{"formula": "CaPd3B", "sg": "P21/m", "xc": "DFT (r2SCAN)", "resistivity times mean free path along worst axis [×10⁻¹⁶ Ω m²]": 36.2}
{"formula": "Ni₄ZrHf₂P₄", "sg": "Pm", "xc": "DFT (r2SCAN)", "resistivity times mean free path along worst axis [×10⁻¹⁶ Ω m²]": 127}
{"formula": "V₃Ta₂C₄", "sg": "C2/m", "xc": "DFT (r2SCAN)", "resistivity times mean free path along worst axis [×10⁻¹⁶ Ω m²]": 17.0}
{"formula": "Au₂AgSc₃", "sg": "P4/mmm", "xc": "DFT (r2SCAN)", "resistivity times mean free path along worst axis [×10⁻¹⁶ Ω m²]": 12.9}
{"formula": "Ga₂ZnIr", "sg": "Cmcm", "xc": "DFT (r2SCAN)", "resistivity times mean free path along worst axis [×10⁻¹⁶ Ω m²]": 25.8}
{"formula": "Th5Ge4As", "sg": "I4/m", "xc": "DFT (r2SCAN)", "resistivity times mean free path along worst axis [×10⁻¹⁶ Ω m²]": 34.3}
{"formula": "Al₄CuCo₃", "sg": "P4/mmm", "xc": "DFT (r2SCAN)", "resistivity times mean free path along worst axis [×10⁻¹⁶ Ω m²]": 19.3}
{"formula": "EuNi6S8", "sg": "R-3", "xc": "DFT (r2SCAN)", "resistivity times mean free path along worst axis [×10⁻¹⁶ Ω m²]": 78.3, "spin polarisation of current [%]": 96}
{"formula": "Cu4GaGe", "sg": "Imma", "xc": "DFT (r2SCAN)", "resistivity times mean free path along worst axis [×10⁻¹⁶ Ω m²]": 19.7}
{"formula": "Ru₂YP₂", "sg": "I4/mmm", "xc": "DFT (r2SCAN)", "resistivity times mean free path along worst axis [×10⁻¹⁶ Ω m²]": 20.1}
{"formula": "Ag₂Mg₃Sr", "sg": "C2/m", "xc": "DFT (r2SCAN)", "resistivity times mean free path along worst axis [×10⁻¹⁶ Ω m²]": 24.7}
{"formula": "Ni₃La₃Si₂", "sg": "Pnma", "xc": "DFT (r2SCAN)", "resistivity times mean free path along worst axis [×10⁻¹⁶ Ω m²]": 34.3}
{"formula": "Y6Rh2N", "sg": "P21/c", "xc": "DFT (r2SCAN)", "resistivity times mean free path along worst axis [×10⁻¹⁶ Ω m²]": 33.8}
{"formula": "Sr3Pt3Ga8", "sg": "C2/m", "xc": "DFT (r2SCAN)", "resistivity times mean free path along worst axis [×10⁻¹⁶ Ω m²]": 51.0}
{"formula": "Sn₄AuAg", "sg": "P2/m", "xc": "DFT (r2SCAN)", "resistivity times mean free path along worst axis [×10⁻¹⁶ Ω m²]": 12.2}
{"formula": "PdIrB", "sg": "Fdd2", "xc": "DFT (r2SCAN)", "resistivity times mean free path along worst axis [×10⁻¹⁶ Ω m²]": 25.5}
{"formula": "TlSr₆Li", "sg": "I4/mmm", "xc": "DFT (r2SCAN)", "resistivity times mean free path along worst axis [×10⁻¹⁶ Ω m²]": 470}
{"formula": "Al₇Ga₂W₂", "sg": "C2/m", "xc": "DFT (r2SCAN)", "resistivity times mean free path along worst axis [×10⁻¹⁶ Ω m²]": 37.7}
{"formula": "AlSr₂BaO", "sg": "P4/mmm", "xc": "r2SCAN+rVV10", "resistivity times mean free path along worst axis [×10⁻¹⁶ Ω m²]": 62.5}
{"formula": "Cu₁₂PtPd₃", "sg": "P4/mmm", "xc": "DFT (r2SCAN)", "resistivity times mean free path along worst axis [×10⁻¹⁶ Ω m²]": 8.93}
{"formula": "Nb6C5O", "sg": "C2/m", "xc": "DFT (r2SCAN)", "resistivity times mean free path along worst axis [×10⁻¹⁶ Ω m²]": 16.0}
{"formula": "CuNi₅Fe₂", "sg": "I4/mmm", "xc": "DFT (r2SCAN)", "resistivity times mean free path along worst axis [×10⁻¹⁶ Ω m²]": 10.1, "spin polarisation of current [%]": 75}
{"formula": "GaZnNb₄", "sg": "P4/mcc", "xc": "DFT (r2SCAN)", "resistivity times mean free path along worst axis [×10⁻¹⁶ Ω m²]": 21.7}
{"formula": "PdIrRh", "sg": "Pmmn", "xc": "DFT (r2SCAN)", "resistivity times mean free path along worst axis [×10⁻¹⁶ Ω m²]": 5.98}
{"formula": "Co2RhPt3", "sg": "Cmmm", "xc": "DFT (r2SCAN)", "resistivity times mean free path along worst axis [×10⁻¹⁶ Ω m²]": 11.2, "spin polarisation of current [%]": 37}
{"formula": "ScVAu4", "sg": "P4/mmm", "xc": "DFT (r2SCAN)", "resistivity times mean free path along worst axis [×10⁻¹⁶ Ω m²]": 60.0}
{"formula": "Al₅Ga₂Ca₂", "sg": "P4/mmm", "xc": "DFT (r2SCAN)", "resistivity times mean free path along worst axis [×10⁻¹⁶ Ω m²]": 25.0}
{"formula": "SnCu₂Sr₂", "sg": "C2/c", "xc": "DFT (r2SCAN)", "resistivity times mean free path along worst axis [×10⁻¹⁶ Ω m²]": 114}
{"formula": "ZnPdEu", "sg": "Pnma", "xc": "DFT (r2SCAN)", "resistivity times mean free path along worst axis [×10⁻¹⁶ Ω m²]": 22.4, "spin polarisation of current [%]": -27}
{"formula": "GaMnV₃", "sg": "C2/m", "xc": "DFT (r2SCAN)", "resistivity times mean free path along worst axis [×10⁻¹⁶ Ω m²]": 113}
{"formula": "SrNiGe2", "sg": "R-3m", "xc": "DFT (r2SCAN)", "resistivity times mean free path along worst axis [×10⁻¹⁶ Ω m²]": 30.6}
{"formula": "ULi₂Te₃", "sg": "C2/m", "xc": "r2SCAN+rVV10", "resistivity times mean free path along worst axis [×10⁻¹⁶ Ω m²]": 845, "spin polarisation of current [%]": 100}